{"compound": "4-layer stack of BN in Ab Bc Ca Ab stacking", "system": "stacking sequence read from the bottom up, capital letters denote anions", "method": "rev-vdW-DF2 with spin-orbit coupling", "remark": "not checked against measurements", "layer-resolved CBM weight (layer 1, numbered bottom to top) [%]": 4, "layer-resolved CBM weight (layer 2, numbered bottom to top) [%]": 19, "layer-resolved CBM weight (layer 3, numbered bottom to top) [%]": 41, "layer-resolved CBM weight (layer 4, numbered bottom to top) [%]": 36}